{"compound": "hexagonal NiPdSi (nickel palladium silicide)", "space_group": "P-62m, No. 189", "system": "r²SCAN geometry", "method": "r2SCAN + Boltzmann transport with a constant mean free path", "remark": "this method missed its lab check; the mean Hall coefficient's sign depends on the scattering that is assumed", "weak-field ordinary Hall coefficient at 295 K with the magnetic field along the a axis [×10⁻¹⁰ m³/C]": 7.85, "low-field ordinary Hall coefficient R_H at 295 K for B ∥ c [×10⁻¹⁰ m³/C]": -6.77, "directionally averaged low-field Hall coefficient R_0 at T = 295 K [×10⁻¹⁰ m³/C]": 2.97}
{"compound": "PdSn3", "space_group": "Cmce", "system": "r2SCAN structure, axes b < c < a", "method": "LAK + Boltzmann transport with a constant mean free path", "remark": "the same calculation in r2SCAN missed its lab check", "weak-field ordinary Hall coefficient at 295 K with the magnetic field along the a axis [×10⁻¹⁰ m³/C]": -5.30, "low-field Hall coefficient R_0 for H ∥ b at T = 295 K [×10⁻¹⁰ m³/C]": 3.08, "low-field ordinary Hall coefficient R_H at 295 K for B ∥ c [×10⁻¹⁰ m³/C]": -2.52, "directionally averaged low-field Hall coefficient R_0 at T = 295 K [×10⁻¹⁰ m³/C]": -1.58}
{"compound": "tetragonal Mg2Ir5GaB2 (magnesium iridium gallium boride)", "space_group": "P4/mbm, No. 127", "system": "r²SCAN geometry", "method": "HSE06 + Boltzmann transport with a constant mean free path", "remark": "the same calculation in r2SCAN missed its lab check", "weak-field ordinary Hall coefficient at 295 K with the magnetic field along the a axis [×10⁻¹⁰ m³/C]": 2.67, "low-field ordinary Hall coefficient R_H at 295 K for B ∥ c [×10⁻¹⁰ m³/C]": 2.15, "directionally averaged low-field Hall coefficient R_0 at T = 295 K [×10⁻¹⁰ m³/C]": 2.50}
{"compound": "orthorhombic LiSrGe2 (lithium strontium germanide)", "space_group": "Pnma, No. 62", "system": "DFT-r2SCAN optimised structure, b_0 < a_0 < c_0", "method": "LAK + Boltzmann transport with a constant mean free path", "remark": "the same calculation in r2SCAN missed its lab check; a component's sign depends on the scattering that is assumed; so anisotropic that a polycrystal's value can lie far from the mean", "weak-field ordinary Hall coefficient at 295 K with the magnetic field along the a axis [×10⁻¹⁰ m³/C]": -6.28, "low-field Hall coefficient R_0 for H ∥ b at T = 295 K [×10⁻¹⁰ m³/C]": -3.53, "low-field ordinary Hall coefficient R_H at 295 K for B ∥ c [×10⁻¹⁰ m³/C]": -0.220, "directionally averaged low-field Hall coefficient R_0 at T = 295 K [×10⁻¹⁰ m³/C]": -3.34}